| Formula | Space group | Functional | Result |
|---|---|---|---|
| SrRu$_{2}$AsP | I4mm, no. 107 | r2SCAN | elastic constant (C11) 215 GPa; elastic constant (C12) 89.4 GPa; elastic constant (C13) 58.2 GPa; elastic constant (C33) 83.1 GPa; elastic constant (C44) 32.1 GPa; elastic constant (C66) 109 GPa |
| CaV$_{2}$Ru$_{3}$ | P4/mmm, no. 123 | r2SCAN | elastic constant (C11) 322 GPa; elastic constant (C12) 83.9 GPa; elastic constant (C13) 90.3 GPa; elastic constant (C33) 197 GPa; elastic constant (C44) 58.9 GPa; elastic constant (C66) 70.7 GPa |
| Nb4NiBi2 | I4/mcm | r2SCAN | elastic constant (C11) 167 GPa; elastic constant (C12) 59.3 GPa; elastic constant (C13) 89.6 GPa; elastic constant (C33) 257 GPa; elastic constant (C44) 60.1 GPa; elastic constant (C66) 47.2 GPa |
| C6H12N5NaO5 | P-1 | r2SCAN+rVV10 | elastic constant (C44) 3.9 GPa; elastic constant (C55) 19.4 GPa; elastic constant (C66) 5.0 GPa; elastic constant (C14) -7.1 GPa; elastic constant (C15) -2.1 GPa; elastic constant (C16) -0.3 GPa |
| Ba$_{3}$CoMn$_{2}$O$_{9}$ | C2/m, no. 12 | r2SCAN+U | elastic constant (C11) 221 GPa; elastic constant (C12) 74.6 GPa; elastic constant (C13) 52.6 GPa; elastic constant (C22) 220 GPa; elastic constant (C23) 53.4 GPa; elastic constant (C33) 282 GPa |
| Ba$_{3}$Cr$_{2}$TaO$_{9}$ | Ama2, no. 40 | r2SCAN+U | elastic constant (C11) 310 GPa; elastic constant (C12) 81.1 GPa; elastic constant (C13) 82.3 GPa; elastic constant (C22) 257 GPa; elastic constant (C23) 93.3 GPa; elastic constant (C33) 260 GPa |
| LaPt$_{2}$In$_{3}$ | P6/mmm, no. 191 | r2SCAN | elastic constant (C11) 138 GPa; elastic constant (C12) 67.3 GPa; elastic constant (C13) 91.7 GPa; elastic constant (C33) 199 GPa; elastic constant (C44) 50.5 GPa |
| Mn2PtS6 | C2/m | r2SCAN+rVV10 | elastic constant (C44) 33.2 GPa; elastic constant (C55) 36.7 GPa; elastic constant (C66) 28.9 GPa; elastic constant (C15) 21.4 GPa; elastic constant (C25) 10.8 GPa; elastic constant (C35) 31.0 GPa |
| Ag$_{2}$Al$_{2}$SnS$_{6}$ | C2/m, no. 12 | r2SCAN | elastic constant (C44) 1.1 GPa; elastic constant (C55) 4.8 GPa; elastic constant (C66) 40.3 GPa; elastic constant (C15) 2.1 GPa; elastic constant (C25) 7.3 GPa; elastic constant (C35) 24.5 GPa |
| LiMgAsO4 | Pnma | r2SCAN | elastic constant (C44) 44.7 GPa; elastic constant (C55) 58.3 GPa; elastic constant (C66) 57.6 GPa |
| Hf$_{2}$ZrTaN$_{4}$ | P2/m, no. 10 | r2SCAN | elastic constant (C44) 209 GPa; elastic constant (C55) 207 GPa; elastic constant (C66) 163 GPa; elastic constant (C15) -65.1 GPa; elastic constant (C25) 66.8 GPa; elastic constant (C35) 2.5 GPa |
| 4H-Cu | P6$_{3}$/mmc, no. 194 | r2SCAN | elastic constant (C11) 246 GPa; elastic constant (C12) 143 GPa; elastic constant (C13) 101 GPa; elastic constant (C33) 286 GPa; elastic constant (C44) 46.1 GPa |
| AuSeO$_{3}$ | P$\bar{1}$, no. 2 | r2SCAN+rVV10 | elastic constant (C45) -2.3 GPa; elastic constant (C46) 0.5 GPa; elastic constant (C56) 12.0 GPa |
| Ni$_{2}$SbO$_{3}$ | P$\bar{1}$, no. 2 | r2SCAN+U | elastic constant (C24) -6.5 GPa; elastic constant (C25) -17.8 GPa; elastic constant (C26) -5.9 GPa; elastic constant (C34) -7.9 GPa; elastic constant (C35) -36.0 GPa; elastic constant (C36) -0.5 GPa |
| Ag$_{2}$Ga$_{2}$Te$_{3}$S | C2, no. 5 | r2SCAN+rVV10 | elastic constant (C11) 76.8 GPa; elastic constant (C12) 45.1 GPa; elastic constant (C13) 32.9 GPa; elastic constant (C22) 72.2 GPa; elastic constant (C23) 43.1 GPa; elastic constant (C33) 60.6 GPa |
| TlSnF$_{7}$ | P2$_{1}$/c, no. 14 | r2SCAN | elastic constant (C44) 50.0 GPa; elastic constant (C55) 43.5 GPa; elastic constant (C66) 35.3 GPa; elastic constant (C15) 10.9 GPa; elastic constant (C25) -19.1 GPa; elastic constant (C35) -6.2 GPa |
| WCrP$_{2}$ | Pmc2$_{1}$, no. 26 | r2SCAN | elastic constant (C11) 239 GPa; elastic constant (C12) 92.0 GPa; elastic constant (C13) 68.7 GPa; elastic constant (C22) 343 GPa; elastic constant (C23) 90.7 GPa; elastic constant (C33) 274 GPa |
| Mg$_{2}$SeS | P3m1, no. 156 | r2SCAN | elastic constant (C11) 82.0 GPa; elastic constant (C12) 44.6 GPa; elastic constant (C13) 38.0 GPa; elastic constant (C33) 82.0 GPa; elastic constant (C44) 17.6 GPa; elastic constant (C14) -0.8 GPa |
| La$_{5}$Pd$_{2}$In$_{19}$ | P4/mmm, no. 123 | r2SCAN | elastic constant (C11) 105 GPa; elastic constant (C12) 36.2 GPa; elastic constant (C13) 39.0 GPa; elastic constant (C33) 105 GPa; elastic constant (C44) 30.1 GPa; elastic constant (C66) 32.6 GPa |
| CaCuZnGe$_{2}$ | I$\bar{4}$m2, no. 119 | r2SCAN | elastic constant (C11) 150 GPa; elastic constant (C12) 32.8 GPa; elastic constant (C13) 44.1 GPa; elastic constant (C33) 160 GPa; elastic constant (C44) 48.8 GPa; elastic constant (C66) 30.1 GPa |
| VWIrPt | Pmmm, no. 47 | r2SCAN | elastic constant (C44) 208 GPa; elastic constant (C55) 203 GPa; elastic constant (C66) 280 GPa |
| Ta$_{4}$ZnC$_{3}$ | P6$_{3}$/mmc, no. 194 | r2SCAN | elastic constant (C11) 504 GPa; elastic constant (C12) 146 GPa; elastic constant (C13) 135 GPa; elastic constant (C33) 378 GPa; elastic constant (C44) 172 GPa |
| BaMg2(PO4)2 | P-3 | r2SCAN | elastic constant (C11) 117 GPa; elastic constant (C12) 58.1 GPa; elastic constant (C13) 53.0 GPa; elastic constant (C33) 103 GPa; elastic constant (C44) 22.0 GPa; elastic constant (C14) 3.9 GPa |
| Ba$_{3}$MnTi$_{2}$O$_{9}$ | P6$_{3}$mc, no. 186 | r2SCAN+U | elastic constant (C11) 260 GPa; elastic constant (C12) 84.0 GPa; elastic constant (C13) 58.9 GPa; elastic constant (C33) 269 GPa; elastic constant (C44) 68.2 GPa |